crystal	symmetry	case	theory	remark	result
β-gallium sesquioxide	C2/m	Si atom occupying a Ga lattice site adjacent to a Fe atom occupying a Ga lattice site (SiGa–FeGa), global-minimum configuration found for each charge state	r²SCAN	the supercell may bias an open shell's anisotropy; not checked against measurements	gradient of formation energy against tensile biaxial strain, (001) plane, charge +1, p-type limit (EF at VBM) 31 meV/%; rate of change of formation energy with axial tensile strain, stress applied along [100] only, charge +1, electron chemical potential at the valence band maximum -2 meV/%
ferroelectric orthorhombic hafnium(IV) oxide	-	vacancy on the O sublattice adjacent to a Sc atom occupying a Hf lattice site (VO–ScHf), global-minimum configuration found for each charge state	r²SCAN	the supercell may bias an open shell's anisotropy; not checked against measurements	rate of change of formation energy with (001) in-plane biaxial tensile strain at charge 0 44 meV/%; dE_f/dε (uniaxial stress ∥ [100], tensile ε > 0, q = 0) 23 meV/%
ordered Hf0.5Zr0.5O2	Pc	interstitial O adjacent to a Ta atom occupying a Hf lattice site (O_{i}–Ta_{Hf}), ordered phase of the alloy, minimum-energy defect configuration at each q	HSE06	the supercell may bias an open shell's anisotropy; not checked against measurements	gradient of formation energy against tensile biaxial strain, (001) plane, charge -2, p-type limit (EF at VBM) 25 meV/%; rate of change of formation energy with axial tensile strain, stress applied along [100] only, charge -2, electron chemical potential at the valence band maximum 24 meV/%
calcium difluoride	Fm-3m	vacancy on the F sublattice adjacent to a Na atom occupying a Ca lattice site (VF–NaCa), global-minimum configuration found for each charge state	DD-r2SCAN	the supercell may bias an open shell's anisotropy; not checked against measurements	gradient of formation energy against tensile biaxial strain, (001) plane, charge -1, p-type limit (EF at VBM) -42 meV/%; rate of change of the formation energy with uniaxial-stress tensile strain along [110], q = -1, Fermi energy at the valence band edge, lowest value over orientations -12 meV/%; upper limit over orientations of the formation energy vs. tensile strain slope, uniaxial stress along [110], charge -1, Fermi energy at the valence band edge -12 meV/%
β-trisilicon tetranitride	-	Hf atom occupying a Si lattice site adjacent to a B atom occupying a Si lattice site (HfSi–BSi), global-minimum configuration found for each charge state	DD-r2SCAN	the supercell may bias an open shell's anisotropy; not checked against measurements	rate of change of formation energy with (001) in-plane biaxial tensile strain at charge 0 -146 meV/%; dE_f/dε for uniaxial stress ∥ [100] (ε > 0 in tension, q = 0, min. over orientations) -143 meV/%; rate of change of the formation energy with uniaxial-stress tensile strain along [100], q = 0, highest value over orientations 18 meV/%
alpha-quartz silicon(IV) oxide	-	Li in an interstitial position adjacent to a B atom occupying a Si lattice site (Li_{i}–B_{Si}), global-minimum configuration found for each charge state	r²SCAN	the supercell may bias an open shell's anisotropy; not checked against measurements	gradient of formation energy against tensile biaxial strain, (001) plane, charge +1, p-type limit (EF at VBM) -15 meV/%; rate of change of the formation energy with uniaxial-stress tensile strain along [100], q = +1, Fermi energy at the valence band edge, lowest value over orientations -42 meV/%; upper limit over orientations of the formation energy vs. tensile strain slope, uniaxial stress along [100], charge +1, Fermi energy at the valence band edge 22 meV/%
HfSiO4	I41/amd	Ni on Hf's site, in its lowest form at each charge	DD-r2SCAN	the supercell may bias an open shell's anisotropy; not checked against measurements	rate of change of formation energy with (001) in-plane biaxial tensile strain at charge 0 83 meV/%; dE_f/dε for uniaxial stress ∥ [100] (ε > 0 in tension, q = 0, min. over orientations) 1 meV/%; rate of change of the formation energy with uniaxial-stress tensile strain along [100], q = 0, highest value over orientations 77 meV/%
sinoite (disilicon dinitride oxide)	-	C atom occupying a N lattice site adjacent to a C atom occupying a N lattice site (CN–CN), global-minimum configuration found for each charge state	DD-r2SCAN	the supercell may bias an open shell's anisotropy; not checked against measurements	rate of change of formation energy with (001) in-plane biaxial tensile strain at charge 0 -94 meV/%; dE_f/dε (uniaxial stress ∥ [100], tensile ε > 0, q = 0) -14 meV/%
rutile tin(IV) oxide	P42/mnm	Pd atom occupying a Sn lattice site (PdSn), global-minimum configuration found for each charge state	DD-r2SCAN	the supercell may bias an open shell's anisotropy; not checked against measurements	gradient of formation energy against tensile biaxial strain, (001) plane, charge +1, p-type limit (EF at VBM) 103 meV/%; rate of change of formation energy with axial tensile strain, stress applied along [100] only, charge +1, electron chemical potential at the valence band maximum 20 meV/%
cubic scandium sesquioxide	Ia-3	vacancy on the Sc sublattice adjacent to a N atom occupying an O lattice site (VSc–NO), global-minimum configuration found for each charge state	DD-r2SCAN	the supercell may bias an open shell's anisotropy; not checked against measurements	minimum dE_f/dε over defect orientations for biaxial tensile strain in the (001) plane, q = +1, EF at the VBM -34 meV/%; maximum dE_f/dε over defect orientations for biaxial tensile strain in the (001) plane, q = +1, EF at the VBM 41 meV/%; rate of change of the formation energy with uniaxial-stress tensile strain along [110], q = +1, Fermi energy at the valence band edge, lowest value over orientations -20 meV/%; upper limit over orientations of the formation energy vs. tensile strain slope, uniaxial stress along [110], charge +1, Fermi energy at the valence band edge 52 meV/%
cubic Y2O3	Ia-3	Fe on Y's site, in its lowest form at each charge	HSE06	the supercell may bias an open shell's anisotropy; not checked against measurements	rate of change of formation energy with (001) in-plane biaxial tensile strain at charge 0 112 meV/%; dE_f/dε for uniaxial stress ∥ [110] (ε > 0 in tension, q = 0, min. over orientations) 31 meV/%; rate of change of the formation energy with uniaxial-stress tensile strain along [110], q = 0, highest value over orientations 59 meV/%
zircon-type ZrSiO4	-	N atom occupying an O lattice site adjacent to a F atom occupying an O lattice site (NO–FO), global-minimum configuration found for each charge state	HSE06	the supercell may bias an open shell's anisotropy; not checked against measurements	gradient of formation energy against tensile biaxial strain, (001) plane, charge +1, p-type limit (EF at VBM) -66 meV/%; rate of change of the formation energy with uniaxial-stress tensile strain along [100], q = +1, Fermi energy at the valence band edge, lowest value over orientations -90 meV/%; upper limit over orientations of the formation energy vs. tensile strain slope, uniaxial stress along [100], charge +1, Fermi energy at the valence band edge 27 meV/%
cubic diindium trioxide	-	Zn atom occupying an In lattice site adjacent to a Mo atom occupying an In lattice site (ZnIn–MoIn), global-minimum configuration found for each charge state	HSE06	the supercell may bias an open shell's anisotropy; not checked against measurements	minimum dE_f/dε over defect orientations for biaxial tensile strain in the (001) plane, q = +1, EF at the VBM 50 meV/%; maximum dE_f/dε over defect orientations for biaxial tensile strain in the (001) plane, q = +1, EF at the VBM 78 meV/%; rate of change of the formation energy with uniaxial-stress tensile strain along [110], q = +1, Fermi energy at the valence band edge, lowest value over orientations 6 meV/%; upper limit over orientations of the formation energy vs. tensile strain slope, uniaxial stress along [110], charge +1, Fermi energy at the valence band edge 37 meV/%
rutile germanium(IV) oxide	P42/mnm	Hg atom occupying a Ge lattice site (HgGe), global-minimum configuration found for each charge state	DD-r2SCAN	the supercell may bias an open shell's anisotropy; not checked against measurements	rate of change of formation energy with (001) in-plane biaxial tensile strain at charge 0 -180 meV/%; dE_f/dε (uniaxial stress ∥ [100], tensile ε > 0, q = 0) -47 meV/%
alpha-aluminum(III) oxide	-	Si atom occupying an Al lattice site adjacent to a Mg atom occupying an Al lattice site (SiAl–MgAl), global-minimum configuration found for each charge state	HSEsol	the supercell may bias an open shell's anisotropy; not checked against measurements	gradient of formation energy against tensile biaxial strain, (001) plane, charge +1, p-type limit (EF at VBM) 5 meV/%; rate of change of the formation energy with uniaxial-stress tensile strain along [100], q = +1, Fermi energy at the valence band edge, lowest value over orientations 0 meV/%; upper limit over orientations of the formation energy vs. tensile strain slope, uniaxial stress along [100], charge +1, Fermi energy at the valence band edge 5 meV/%
hexagonal lanthanum sesquioxide	P-3m1	vacancy on the O sublattice adjacent to a Zr atom occupying a La lattice site (VO–ZrLa), global-minimum configuration found for each charge state	HSE06	the supercell may bias an open shell's anisotropy; not checked against measurements	gradient of formation energy against tensile biaxial strain, (001) plane, charge +2, p-type limit (EF at VBM) 204 meV/%; rate of change of the formation energy with uniaxial-stress tensile strain along [100], q = +2, Fermi energy at the valence band edge, lowest value over orientations 34 meV/%; upper limit over orientations of the formation energy vs. tensile strain slope, uniaxial stress along [100], charge +2, Fermi energy at the valence band edge 37 meV/%
monoclinic zirconium(IV) oxide	-	vacancy on the O sublattice adjacent to a Ga atom occupying a Zr lattice site (VO–GaZr), global-minimum configuration found for each charge state	DD-r2SCAN	the supercell may bias an open shell's anisotropy; not checked against measurements	gradient of formation energy against tensile biaxial strain, (001) plane, charge +2, p-type limit (EF at VBM) 95 meV/%; rate of change of formation energy with axial tensile strain, stress applied along [100] only, charge +2, electron chemical potential at the valence band maximum 56 meV/%
magnesium monoxide	-	Sc atom occupying a Mg lattice site adjacent to a F atom occupying an O lattice site (ScMg–FO), global-minimum configuration found for each charge state	HSE06	the supercell may bias an open shell's anisotropy; not checked against measurements	minimum dE_f/dε over defect orientations for biaxial tensile strain in the (001) plane, q = +1, EF at the VBM -134 meV/%; maximum dE_f/dε over defect orientations for biaxial tensile strain in the (001) plane, q = +1, EF at the VBM -88 meV/%; rate of change of the formation energy with uniaxial-stress tensile strain along [110], q = +1, Fermi energy at the valence band edge, lowest value over orientations -64 meV/%; upper limit over orientations of the formation energy vs. tensile strain slope, uniaxial stress along [110], charge +1, Fermi energy at the valence band edge -42 meV/%